Q: What does an optimally tuned hybrid (PBE-based) give for tetragonal Ag₄SiO₄ (P4₂/n, no. 86)?
A: The SR exact-exchange weight from optimal tuning is 37.4 % and the quadratic spread of the Wannier function used to tune the functional is 0.92 Å².

Task: estimate the an optimally tuned hybrid (PBE-based) result for tetragonal InAsS₄ (I4̄, no. 82).
Answer: SR exact-exchange weight from optimal tuning 27.0 % and quadratic spread of the Wannier function used to tune the functional 2.03 Å²